Simulation summary

melilite-type La2Be2GeO7 was studied in r2SCAN, where its bulk modulus B equals 152 GPa.
CrFe3As4 (Pm) was studied in r2SCAN, where its bulk modulus B equals 74 GPa.
Within PBEsol, HfTa2N (P4/nmm) is found to have a bulk modulus B of 228 GPa.
LuCuS2 (P3m1) was studied in r2SCAN, where its bulk modulus B equals 84 GPa.
Within r2SCAN, Nd2TcN3 (Immm) is found to have a bulk modulus B of 175 GPa.
Ni6ZnGa8 (Pm-3m) was studied in r2SCAN, where its bulk modulus B equals 153 GPa.
Within r2SCAN, Cu2ZnGeTe3S (P1) is found to have a bulk modulus B of 59 GPa.
Ag2HgGeSe3S (Pmn2_1) was studied in r²SCAN+rVV10, where its bulk modulus B equals 55 GPa.
Ca2HfO4 (Pbam) was studied in r2SCAN, where its bulk modulus B equals 136 GPa.
Au3F8 (P21/c) was studied in r²SCAN+rVV10, where its bulk modulus B equals 33 GPa.
Within r2SCAN, Mo2IrB2 (Pnnm) is found to have a bulk modulus B of 326 GPa.
SrInAlTe4 (I222) was studied in r2SCAN, where its bulk modulus B equals 25 GPa.
L-antimony(III) oxyfluoride was studied in r2SCAN, where its bulk modulus B equals 17 GPa.
ScZrSn (P6_3/mmc) was studied in r2SCAN, where its bulk modulus B equals 96 GPa.
Within r2SCAN, Y5MgAl3 (P63/mcm) is found to have a bulk modulus B of 56 GPa.
KNdO2 (R-3m) was studied in r2SCAN, where its bulk modulus B equals 78 GPa.
Within r2SCAN, Mg6Cu16Si7-type Zr6Ni16Ge7 is found to have a bulk modulus B of 190 GPa.
Y2BiO2 (I4/mmm) was studied in PBEsol, where its bulk modulus B equals 76 GPa.
Within r2SCAN, Sc4PS3 (I4/mmm) is found to have a bulk modulus B of 104 GPa.
Zr2TiC3 (P-3m1) was studied in PBEsol, where its bulk modulus B equals 243 GPa.
GdCoGa2 (Cmmm) was studied in r2SCAN, where its bulk modulus B equals 94 GPa.
Within PBEsol, Ti7VN8 (Fm-3m) is found to have a bulk modulus B of 307 GPa.
FeTiO3 (Cc) was studied in r²SCAN+U, where its bulk modulus B equals 178 GPa. As measured, FeTiO3 (ilmenite, R-3) has a bulk modulus of 170 GPa (298 K).
Within r2SCAN, Tb6C3Se2 (C2/m) is found to have a bulk modulus B of 87 GPa.